{"formula": "a-SiO2 slab with a surface OH concentration of 4.1 per nm²", "case": "reaction O-H* + O-GaCl2* → (O)2GaCl* + HCl (later ligand exchange; following O-H* + GaCl3 → O-GaCl2* + HCl; the grafted Ga is bonded to one O and one OH of the surface), 1.45 nm² cell", "xc": "HSE06-D3(BJ)//r2SCAN+rVV10", "remark": "not checked against measurements; one patch of a glass that a learned potential made", "ΔE_rxn to the separated products at the best site found [eV]": 1.86}
{"formula": "F-terminated Si0.5Ge0.5(100)-(2×1) with one F per dimer atom", "case": "etch step (*Ge)(*Si)(*SiF)GeF + F2(g) → (*Si)(*SiF)GeF2 + *GeF (F2 breaking the Ge-Ge back bond), at the Ge that starts bonded to F at 1.75, Si at 2.40, Si at 2.47 and Ge at 2.43 Å, whose 2.43 Å bond breaks, 1.22 nm² cell", "xc": "RPBE//r2SCAN+rVV10", "remark": "not checked against measurements; one random arrangement of the alloy", "reaction energy from separated reactants to product [eV]": -4.72}